Computed values

compound  space group  system  method  remark  result
B27 titanium monosilicide  -  single-crystalline, (100) top surface, I ∥ [010], specularity parameter p = 0 at all surfaces  r2SCAN + a Boltzmann size-effect model  not checked against measurements; its bulk resistivity comes from a calculation that missed its lab check  thin-film resistivity at 295 K (5 nm thick) 47.2 μΩ cm; thin-film resistivity at 295 K (10 nm thick) 34.7 μΩ cm; thin-film resistivity at 295 K (20 nm thick) 27.5 μΩ cm
calcium nickel nitride (CaNiN)  P42/mmc  single-crystalline, (110) top surface, I ∥ [1-10], specularity parameter p = 0 at all surfaces  r2SCAN + a Boltzmann size-effect model  not checked against measurements; its bulk resistivity comes from a calculation that missed its lab check  thin-film resistivity at 295 K (5 nm thick) 22.4 μΩ cm; thin-film resistivity at 295 K (10 nm thick) 12.8 μΩ cm; thin-film resistivity at 295 K (20 nm thick) 7.67 μΩ cm
CrB-type scandium monosilicide  -  orientation-averaged, single crystal, diffuse surface scattering (p = 0)  PBEsol + a Boltzmann size-effect model  not checked against measurements; its bulk resistivity comes from a calculation that missed its lab check  thin-film resistivity at 295 K (5 nm thick) 54.5 μΩ cm; thin-film resistivity at 295 K (10 nm thick) 41.0 μΩ cm; thin-film resistivity at 295 K (20 nm thick) 33.9 μΩ cm; thin-film resistivity at 295 K (50 nm thick) 29.7 μΩ cm
γ-titanium aluminide  -  single-crystalline, (101) top surface, I ∥ [010], specularity parameter p = 0 at all surfaces  r2SCAN + a Boltzmann size-effect model  not checked against measurements; its bulk resistivity comes from a calculation that missed its lab check  thin-film resistivity at 295 K (5 nm thick) 21.4 μΩ cm; thin-film resistivity at 295 K (10 nm thick) 17.8 μΩ cm; thin-film resistivity at 295 K (20 nm thick) 15.9 μΩ cm
Li2AuIn  F-43m  single-crystalline, (111) top surface, I ∥ [10-1], specularity parameter p = 0 at all surfaces  r2SCAN + a Boltzmann size-effect model  not checked against measurements; its bulk resistivity comes from a calculation that missed its lab check  thin-film resistivity at 295 K (5 nm thick) 18.5 μΩ cm; thin-film resistivity at 295 K (10 nm thick) 13.7 μΩ cm; thin-film resistivity at 295 K (20 nm thick) 11.2 μΩ cm
NiAs-type platinum monobismuthide  -  single-crystalline, (10-11) top surface, I ∥ [-12-10], specularity parameter p = 0 at all surfaces  r2SCAN + a Boltzmann size-effect model  not checked against measurements; its bulk resistivity comes from a calculation that missed its lab check  thin-film resistivity at 295 K (5 nm thick) 20.1 μΩ cm; thin-film resistivity at 295 K (10 nm thick) 15.1 μΩ cm; thin-film resistivity at 295 K (20 nm thick) 12.6 μΩ cm
CrB-type ZrAl  Cmcm  orientation-averaged, single crystal, diffuse surface scattering (p = 0)  r2SCAN with spin–orbit coupling + a Boltzmann size-effect model  not checked against measurements; its bulk resistivity comes from a calculation that missed its lab check  thin-film resistivity at 295 K (5 nm thick) 54.6 μΩ cm; thin-film resistivity at 295 K (10 nm thick) 45.3 μΩ cm; thin-film resistivity at 295 K (20 nm thick) 40.7 μΩ cm; thin-film resistivity at 295 K (50 nm thick) 38.1 μΩ cm
LuRh3B2  P6/mmm  single-crystalline, (0001) top surface, I ∥ [11-20], specularity parameter p = 0 at all surfaces  r2SCAN + a Boltzmann size-effect model  not checked against measurements; its bulk resistivity comes from a calculation that missed its lab check  thin-film resistivity at 295 K (5 nm thick) 144 μΩ cm; thin-film resistivity at 295 K (10 nm thick) 116 μΩ cm; thin-film resistivity at 295 K (20 nm thick) 102 μΩ cm
Heusler LiAg2In  Fm-3m  single-crystalline, (001) top surface, in-plane current with I ⟂ [110], specularity parameter p = 0 at all surfaces  r2SCAN + a Boltzmann size-effect model  not checked against measurements; its bulk resistivity comes from a calculation that missed its lab check  thin-film resistivity at 295 K (5 nm thick) 17.8 μΩ cm; thin-film resistivity at 295 K (10 nm thick) 12.8 μΩ cm; thin-film resistivity at 295 K (20 nm thick) 10.0 μΩ cm
RhTe  P63/mmc  (10-11) top surface, current in that plane and perpendicular to [-12-10], single crystal with fully diffuse surfaces  r2SCAN + a Boltzmann size-effect model  not checked against measurements; its bulk resistivity comes from a calculation that missed its lab check  thin-film resistivity at 295 K (5 nm thick) 29.7 μΩ cm; thin-film resistivity at 295 K (10 nm thick) 25.7 μΩ cm; thin-film resistivity at 295 K (20 nm thick) 23.8 μΩ cm
γ-MoNi3  -  upper face (111), I parallel to the (111) plane and ⊥ [10-1], single grain, diffuse surfaces (p = 0), lattice parameters with a less than b  r2SCAN + a Boltzmann size-effect model  not checked against measurements; its bulk resistivity comes from a calculation that missed its lab check  thin-film resistivity at 295 K (5 nm thick) 29.6 μΩ cm; thin-film resistivity at 295 K (10 nm thick) 25.5 μΩ cm; thin-film resistivity at 295 K (20 nm thick) 23.2 μΩ cm
D8m pentamolybdenum trisilicide  -  single-crystalline, (100) top surface, in-plane current with I ⟂ [001], specularity parameter p = 0 at all surfaces  r2SCAN + a Boltzmann size-effect model  not checked against measurements; its bulk resistivity comes from a calculation that missed its lab check  thin-film resistivity at 295 K (5 nm thick) 60.6 μΩ cm; thin-film resistivity at 295 K (10 nm thick) 49.6 μΩ cm; thin-film resistivity at 295 K (20 nm thick) 44.2 μΩ cm
hexagonal tantalum disilicide  -  orientation-averaged, single crystal, diffuse surface scattering (p = 0)  RPBE + a Boltzmann size-effect model  not checked against measurements; its bulk resistivity comes from a calculation that missed its lab check  thin-film resistivity at 295 K (5 nm thick) 57.9 μΩ cm; thin-film resistivity at 295 K (10 nm thick) 47.1 μΩ cm; thin-film resistivity at 295 K (20 nm thick) 41.4 μΩ cm; thin-film resistivity at 295 K (50 nm thick) 38.1 μΩ cm
Cu2HfIn  Fm-3m  (001) top surface, current in that plane and perpendicular to [110], single crystal with fully diffuse surfaces  r2SCAN + a Boltzmann size-effect model  not checked against measurements; its bulk resistivity comes from a calculation that missed its lab check  thin-film resistivity at 295 K (5 nm thick) 21.6 μΩ cm; thin-film resistivity at 295 K (10 nm thick) 17.5 μΩ cm; thin-film resistivity at 295 K (20 nm thick) 15.1 μΩ cm
Mo3B2  P4/mbm  single-crystalline, (110) top surface, in-plane current with I ⟂ [001], specularity parameter p = 0 at all surfaces  r2SCAN + a Boltzmann size-effect model  not checked against measurements; its bulk resistivity comes from a calculation that missed its lab check  thin-film resistivity at 295 K (5 nm thick) 26.5 μΩ cm; thin-film resistivity at 295 K (10 nm thick) 22.7 μΩ cm; thin-film resistivity at 295 K (20 nm thick) 20.8 μΩ cm
LiPt7  Fm-3m  single-crystalline, (110) top surface, I ∥ [1-10], specularity parameter p = 0 at all surfaces  r2SCAN + a Boltzmann size-effect model  not checked against measurements; its bulk resistivity comes from a calculation that missed its lab check  thin-film resistivity at 295 K (5 nm thick) 15.3 μΩ cm; thin-film resistivity at 295 K (10 nm thick) 13.2 μΩ cm; thin-film resistivity at 295 K (20 nm thick) 12.1 μΩ cm